Relaxed structures from a DFT study of the recoil ejection of Cl from the surface of initially bare TiN(111), ending in Ti, then modified (N replaced by 3 Cl: 3.2 per nm²)

They can include metastable forms, forms that only their symmetry keeps from distorting, and reference structures, such as a clean host or a free molecule. Many lattices were held, and may come from another functional. Learned potentials proposed many of the starting structures, and made any amorphous part.

A slab (9 Cl, 33 N, 12 O and 48 Ti atoms, net moment 0.7 μB), relaxed in r2SCAN with the first 48 atoms held:
102
Lattice="10.3475 0 0 -5.1737 8.9612 0 0 0 24" pbc="T T F"
O 1.725 0 2
O 6.898 0 2
O -0.862 1.494 2
O 4.311 1.494 2
O 1.725 2.987 2
O 6.898 2.987 2
O -0.862 4.481 2
O 4.311 4.481 2
O -3.449 5.974 2
O 1.725 5.974 2
O -0.862 7.468 2
O 4.312 7.468 2
Ti 3.449 0 2.95
Ti 8.623 0 2.95
Ti 0.862 1.494 2.95
Ti 6.036 1.494 2.95
Ti -1.725 2.987 2.95
Ti 3.449 2.987 2.95
Ti 0.862 4.481 2.95
Ti 6.036 4.481 2.95
Ti -1.725 5.974 2.95
Ti 3.449 5.974 2.95
Ti -4.311 7.468 2.95
Ti 0.862 7.468 2.95
N 0 0 4.169
N 5.174 0 4.169
N 2.587 1.494 4.169
N 7.761 1.494 4.169
N 0 2.987 4.169
N 5.174 2.987 4.169
N -2.587 4.481 4.169
N 2.587 4.481 4.169
N 0 5.974 4.169
N 5.174 5.974 4.169
N -2.587 7.468 4.169
N 2.587 7.468 4.169
Ti 1.725 0 5.389
Ti 6.898 0 5.389
Ti -0.862 1.494 5.389
Ti 4.311 1.494 5.389
Ti 1.725 2.987 5.389
Ti 6.898 2.987 5.389
Ti -0.862 4.481 5.389
Ti 4.311 4.481 5.389
Ti -3.449 5.974 5.389
Ti 1.725 5.974 5.389
Ti -0.862 7.468 5.389
Ti 4.312 7.468 5.389
N 3.454 0 6.63
N 8.615 0.001 6.634
N 0.856 1.486 6.63
N 6.03 1.493 6.63
N -1.719 2.987 6.635
N 3.45 2.995 6.632
N 0.853 4.472 6.625
N 6.026 4.49 6.624
N -1.71 5.971 6.631
N 3.45 5.968 6.637
N -4.301 7.459 6.629
N 0.873 7.48 6.628
Ti 7.713 1.509 7.826
Ti 0.025 2.971 7.786
Ti 5.195 2.959 7.794
Ti 2.513 4.489 7.815
Ti 7.695 4.472 7.802
Ti 0.037 6.024 7.79
Ti 5.18 6.022 7.822
Ti 5.19 8.906 7.796
Ti 5.186 0.008 7.892
Ti 2.568 1.514 7.872
Ti -2.567 7.443 7.886
Ti 2.621 7.447 7.898
N 6.888 2.995 9.048
N 1.735 0 9.058
N 6.886 0.033 9.097
N 4.303 1.499 9.059
N 1.712 2.958 9.066
N -3.399 5.966 9.08
N 1.715 5.971 9.113
N -0.861 7.466 9.07
N 4.321 7.488 9.115
Ti 8.592 0.019 10.188
Ti 0.888 1.438 10.245
Ti 5.986 1.591 10.243
Ti 3.385 2.928 10.233
Ti 0.903 4.44 10.167
Ti 6.115 4.507 10.216
Ti -4.279 7.431 10.17
Ti 0.866 7.5 10.183
Ti 8.56 2.997 10.302
Ti -1.655 5.996 10.272
Ti 3.456 5.981 10.324
Ti -1.724 8.959 10.336
Cl 9.474 1.424 11.939
Cl -0.73 4.477 11.942
Cl 2.518 4.37 12.006
Cl 5.337 5.969 12.013
Cl -0.763 7.444 12.042
Cl 2.521 7.624 11.999
Cl -3.518 8.872 12.027
Cl 4.27 1.577 12.056
Cl 6.846 3.068 12.053
